DFT results

* CV₂ (space group P-3m1), +1.2% uniaxial strain along [0001]: rMS-RPBEl N(E) within ~0.2 eV of E_F 0.418 states/eV per atom, Fermi velocity averaged over the Fermi surface 2.310 10⁵ m/s
* MgPb₃S₂SeTe (space group I4mm), +1.6% uniaxial strain along [110]: TPSS energy at which optical absorption first reaches 10 per micrometre 1.578 eV, reflectance (589 nm) 45.98 %, refractive index at a wavelength of 589 nm 4.693, k at 589 nm 1.530, refractive index at a wavelength of 193 nm 1.218, k at 193 nm 1.927
* ordered In₀.₂₅Ga₀.₃₇₅Al₀.₃₇₅As (space group P3m1), -1.6% biaxial strain in the (10-10) plane: r2SCAN theoretical E_g^dir 0.721 eV
* ordered Mg₀.₇₅Cd₀.₂₅F₂ (space group Cmmm), +3% biaxial strain in the (100) plane, other dimensions held: PBEsol softest optical mode frequency at q = 0 (negative if unstable) 92.32 1/cm, direction-averaged optical dielectric constant 2.155, long-wavelength refractive index n_∞ averaged over polarisation directions 1.468
* gadolinium sesquioxide (Gd₂O₃) (space group P-4m2): HSE06 theoretical VBM–CBM gap 2.71 eV [measured: Gd2O3 (Ia-3): band gap 5.3 eV (approximate)]
* Ni₂AgAl₄ (space group R-3m): LDA N(E) within ~0.2 eV of E_F 0.422 states/eV per atom
* Cd4HgSe2Te3 (space group R3m), +2.4% uniaxial strain along [11-20]: Stillinger-Weber (force field) strain energy E_s 3.241 meV per atom, axial stress under uniaxial loading (tensile positive) 1.377 GPa
* Ca2InAgTe4 (space group P2/m): r2SCAN N(E) within ~0.2 eV of E_F 0.184 states/eV per atom